Calculated properties

intermetallic CoFe(110) (Pm3̄m, No. 221), 7.9 Å film / TM (remark: doubtful: it includes the strain energy of another functional's geometry) / specific surface energy: 2.99 J/m^2
MgZrN₂ (magnesium zirconium nitride) (I4₁/amd, No. 141), (110)-oriented surface, 4.7 Å film / HISS (remark: doubtful: it includes the strain energy of another functional's geometry) / specific surface energy: 3.31 J/m^2
Cs₂Ni₃Te₄ (cesium nickel telluride) (Fmmm, No. 69), (110)-oriented surface, 11.4 Å film / PET-OMat-S (machine-learned potential) / specific surface energy: 0.47 J/m^2
TaV₃Ga₂C₂ (tantalum vanadium gallium carbide) (P3m1, No. 156), (112̄0)-oriented surface, 7.4 Å film / vdW-DF2 (remark: doubtful: it includes the strain energy of another functional's geometry) / specific surface energy: 2.12 J/m^2
BaGa2Ge2 (I4/mmm), (100) surface, 4.5 Å film / r²SCAN / specific surface energy: 0.64 J/m^2
RbPdF₆ (rubidium palladium fluoride) (R3̄m, No. 166), (112̄0)-oriented surface, 11.6 Å film / HSE03 (remark: doubtful: it includes the strain energy of another functional's geometry) / specific surface energy: 0.04 J/m^2
intermetallic Ba₂Mg₂Ga(001) (C2/c, No. 15), 11.2 Å film / HSE (remark: doubtful: it includes the strain energy of another functional's geometry) / specific surface energy: 0.52 J/m^2
Ti₂InS (titanium indium sulfide) (R3m, No. 160), (112̄0)-oriented surface, 5.0 Å film / r²SCAN (remark: doubtful: it includes the strain energy of another functional's geometry) / specific surface energy: 1.13 J/m^2
Cd1 Cu2 S4 Si1(100) (I4̄2m, No. 121), 10.8 Å film / PET-MAD-S 1.6 (machine-learned potential) / specific surface energy: 0.89 J/m^2
ScTi4Ir5 (P4/mmm), (101) surface, 8.7 Å film / r²SCAN+SOC (remark: doubtful: it includes the strain energy of another functional's geometry) / specific surface energy: 2.56 J/m^2
MgCd₂Hg₂Se₅ (magnesium cadmium mercury selenide) (I4̄m2, No. 119), (100)-oriented surface, 8.6 Å film / MACE-MPA-0 (machine-learned potential) / specific surface energy: 0.23 J/m^2
intermetallic NbPtPd₄(100) (Cmmm, No. 65), 7.8 Å film / PET-OMat-S (machine-learned potential) / specific surface energy: 1.86 J/m^2
intermetallic BaHfAu₂Ga₂(112̄0) (P6̄m2, No. 187), 8.9 Å film / HISS+SOC (remark: doubtful: it includes the strain energy of another functional's geometry) / specific surface energy: 1.33 J/m^2
intermetallic TaNi₂Al₅(100) (I4/mmm, No. 139), 5.9 Å film / SG4 (remark: doubtful: it includes the strain energy of another functional's geometry) / specific surface energy: 2.02 J/m^2
intermetallic Au₆Ag₅Sn(010) (C2/m, No. 12), 13.1 Å film / SevenNet-l3i5 (machine-learned potential) / specific surface energy: 0.80 J/m^2
intermetallic BaLaAu₄(112̄0) (P6/mmm, No. 191), 4.8 Å film / HSE (remark: doubtful: it includes the strain energy of another functional's geometry) / specific surface energy: 0.75 J/m^2
CdZn₄Te₅ (cadmium zinc telluride) (Cm, No. 8), (010)-oriented surface, 8.7 Å film / bond-order (force field) / specific surface energy: 0.70 J/m^2
CrN₂ (chromium nitride) (P6̄m2, No. 187), (112̄0)-oriented surface, 9.4 Å film / r²SCAN+rVV10 (remark: doubtful: it includes the strain energy of another functional's geometry) / specific surface energy: 2.82 J/m^2
LaVOSe2 (C2/m), (010) surface, 3.9 Å film / SevenNet-l3i5 (machine-learned potential) / specific surface energy: 0.31 J/m^2
intermetallic AgCu₉(110) (P4/mmm, No. 123), 3.7 Å film / MEAM (force field) / specific surface energy: 1.24 J/m^2
ScInN₂ (scandium indium nitride) (Pmc2₁, No. 26), (010)-oriented surface, 12.2 Å film / LDA (remark: doubtful: it includes the strain energy of another functional's geometry) / specific surface energy: 1.43 J/m^2
intermetallic Mn₂Fe₂Co₃(100) (Imm2, No. 44), 6.1 Å film / MACE-MPA-0 (machine-learned potential) / specific surface energy: 2.58 J/m^2
intermetallic TiCoSn(101̄0) (P6₃/mmc, No. 194), 11.4 Å film / MACE-MPA-0 (machine-learned potential) / specific surface energy: 1.82 J/m^2
intermetallic Y₆PtZn₅(010) (Cmmm, No. 65), 7.4 Å film / r²SCAN+SOC (remark: doubtful: it includes the strain energy of another functional's geometry) / specific surface energy: 1.21 J/m^2